Simulation summary

| formula | symmetry | functional | remark | formation energy per atom [eV/atom] | experiment |
|---|---|---|---|---|---|
| Sr4Ru2CoNiSi4 | P1 | DFT (PBEsol) | - | -0.55 | - |
| Ba4AsSe3 | Pm-3m | rMS-RPBEl | - | -1.76 | - |
| TaRh | Pmma | DFT (r2SCAN) | - | -0.49 | - |
| pyrite-type manganese ditelluride | Pa-3 | DFT (LDA) | doubtful: it includes the strain energy of another functional's geometry | 0.22 | formation enthalpy -123.4 kJ/mol (cubic, 298 K) |
| Co2NiIr2Al5 | P-1 | DFT (r2SCAN) | - | -0.75 | - |
| Cu3Pb | Pmmn | MS-PBEl | doubtful: it includes the strain energy of another functional's geometry | 0.16 | - |
| IrSnTe4 | P2/m | rVV10 | - | -0.19 | - |
| Zr2CoIn8 | P4/mmm | PET-OMat-S (machine-learned potential) | - | -0.17 | - |
| C4H5NO4S | P-1 | BEEF-vdW | doubtful: it includes the strain energy of another functional's geometry | -0.48 | - |
| Cs2ZrI3Cl3 | Fmm2 | DFT (PBEsol) | - | -1.77 | - |
| Na2BeGeP2 | P3m1 | SCAN | - | -0.46 | - |
| Fe6GaSi | P-6m2 | DFT (r2SCAN) | - | -0.13 | - |
| Rh2PbAs | Pmc2_1 | WC | doubtful: it includes the strain energy of another functional's geometry | -0.17 | - |
| TiCo5Al4 | P4/mmm | WC | doubtful: it includes the strain energy of another functional's geometry | -0.56 | - |
| Ca4ZnSn2 | R-3m | DFT (LDA) | - | -0.60 | - |
| YCu4Al2 | I4/mmm | PET-MAD-S 1.6 (machine-learned potential) | - | -0.38 | - |